Calculated properties

- ZrFe3Co3Ga6 (P-1): r²SCAN 4d orbital population per Zr atom (occupied states) 3.2, normalized first moment of the occupied Zr 4d projected density of states about E$_{F}$ -2.48 eV, 3d orbital population per Fe atom (occupied states) 6.7, normalized first moment of the occupied Fe 3d projected density of states about E$_{F}$ -2.82 eV, 3d orbital population per Co atom (occupied states) 7.8, normalized first moment of the occupied Co 3d projected density of states about E$_{F}$ -2.67 eV
- Pd3Cu3In2 (Pmmm): r²SCAN 4d orbital population per Pd atom (occupied states) 9.4, normalized first moment of the occupied Pd 4d projected density of states about E$_{F}$ -3.27 eV, 3d orbital population per Cu atom (occupied states) 9.8, normalized first moment of the occupied Cu 3d projected density of states about E$_{F}$ -2.92 eV, 5s orbital population per In atom (occupied states) 1.2, normalized first moment of the occupied In 5s projected density of states about E$_{F}$ -6.34 eV
- monoclinic W$_{2}$O$_{2}$(PO$_{4}$)(P$_{2}$O$_{7}$) (P2$_{1}$/c): r2SCAN+U 5d orbital population per W atom (occupied states) 3.1, normalized first moment of the occupied W 5d projected density of states about the VBM -5.68 eV, 3p orbital population per P atom (occupied states) 1.0, normalized first moment of the occupied P 3p projected density of states about the VBM -7.36 eV, 2p orbital population per O atom (occupied states) 4.8, normalized first moment of the occupied O 2p projected density of states about the VBM -4.90 eV
- VNiAs (Pnma): r²SCAN 3d orbital population per V atom (occupied states) 4.0, normalized first moment of the occupied V 3d projected density of states about E$_{F}$ -1.90 eV, 3d orbital population per Ni atom (occupied states) 8.9, normalized first moment of the occupied Ni 3d projected density of states about E$_{F}$ -2.45 eV, 4s orbital population per As atom (occupied states) 1.6, normalized first moment of the occupied As 4s projected density of states about E$_{F}$ -12.84 eV
- Zr4C2BiAs (P-6m2): r²SCAN 4d orbital population per Zr atom (occupied states) 2.9, 2p orbital population per C atom (occupied states) 3.3, normalized first moment of the occupied C 2p projected density of states about E$_{F}$ -3.19 eV, 6s orbital population per Bi atom (occupied states) 1.7, normalized first moment of the occupied Bi 6s projected density of states about E$_{F}$ -11.65 eV, 6p orbital population per Bi atom (occupied states) 3.4
- Ba2GaWO6 (R-3m): r2SCAN+U 5d orbital population per W atom (occupied states) 3.2, normalized first moment of the occupied W 5d projected density of states about the VBM -5.45 eV, 2p orbital population per O atom (occupied states) 5.0, normalized first moment of the occupied O 2p projected density of states about the VBM -4.32 eV
- rhombohedral BaSr$_{7}$CoFe$_{7}$O$_{24}$ (R3m): r2SCAN+U 2p orbital population per O atom (occupied states) 5.1, normalized first moment of the occupied O 2p projected density of states about E$_{F}$ -2.53 eV
- monoclinic Rb$_{2}$NaTlBr$_{6}$ (P2$_{1}$/c): r2SCAN+rVV10 4p orbital population per Rb atom (occupied states) 6.0, normalized first moment of the occupied Rb 4p projected density of states about the VBM -8.77 eV, 6s orbital population per Tl atom (occupied states) 1.1, normalized first moment of the occupied Tl 6s projected density of states about the VBM -5.32 eV, 6p orbital population per Tl atom (occupied states) 1.4, 4p orbital population per Br atom (occupied states) 5.5
- Ba2NiCuZn6 (Fm-3m): r²SCAN 3d orbital population per Zn atom (occupied states) 10, normalized first moment of the occupied Zn 3d projected density of states about E$_{F}$ -7.41 eV
- YPdSi3 (P2/m): r²SCAN 4d orbital population per Y atom (occupied states) 2.2, normalized first moment of the occupied Y 4d projected density of states about E$_{F}$ -2.72 eV, 4d orbital population per Pd atom (occupied states) 9.2, normalized first moment of the occupied Pd 4d projected density of states about E$_{F}$ -4.67 eV, 3p orbital population per Si atom (occupied states) 2.8, normalized first moment of the occupied Si 3p projected density of states about E$_{F}$ -3.77 eV
- Sr3Pt2P3 (Cmcm): r²SCAN 5d orbital population per Pt atom (occupied states) 9.2, normalized first moment of the occupied Pt 5d projected density of states about E$_{F}$ -3.40 eV, 3p orbital population per P atom (occupied states) 4.2, normalized first moment of the occupied P 3p projected density of states about E$_{F}$ -3.27 eV
- triclinic Na$_{2}$Ni(CN)$_{4}$·3H$_{2}$O (P$\bar{1}$): r2SCAN+rVV10 2p orbital population per N atom (occupied states) 3.7, normalized first moment of the occupied N 2p projected density of states about the VBM -3.40 eV, 1s orbital population per H atom (occupied states) 0.4, normalized first moment of the occupied H 1s projected density of states about the VBM -7.63 eV
- BaNiIrGa (R3m): r²SCAN 4s orbital population per Ga atom (occupied states) 1.4, normalized first moment of the occupied Ga 4s projected density of states about E$_{F}$ -7.02 eV, 4p orbital population per Ga atom (occupied states) 2.6, normalized first moment of the occupied Ga 4p projected density of states about E$_{F}$ -3.25 eV
- trigonal RbBaAsI$_{6}$ (P312): r2SCAN+rVV10 4p orbital population per As atom (occupied states) 2.6, 5p orbital population per I atom (occupied states) 5.4, normalized first moment of the occupied I 5p projected density of states about the VBM -0.91 eV
- triclinic C$_{12}$H$_{14}$CoN$_{4}$O$_{4}$S$_{2}$ (P$\bar{1}$): r2SCAN+rVV10 2p orbital population per N atom (occupied states) 3.0, normalized first moment of the occupied N 2p projected density of states about the VBM -5.43 eV, 1s orbital population per H atom (occupied states) 0.5, normalized first moment of the occupied H 1s projected density of states about the VBM -7.27 eV, 3p orbital population per S atom (occupied states) 4.3, normalized first moment of the occupied S 3p projected density of states about the VBM -2.47 eV
- rhombohedral Tm(HCO$_{2}$)$_{3}$ (R3m): r²SCAN 5d orbital population per Tm atom (occupied states) 1.2, normalized first moment of the occupied Tm 5d projected density of states about the VBM -4.17 eV, 1s orbital population per H atom (occupied states) 0.8, normalized first moment of the occupied H 1s projected density of states about the VBM -5.71 eV, 2p orbital population per C atom (occupied states) 2.0, normalized first moment of the occupied C 2p projected density of states about the VBM -5.95 eV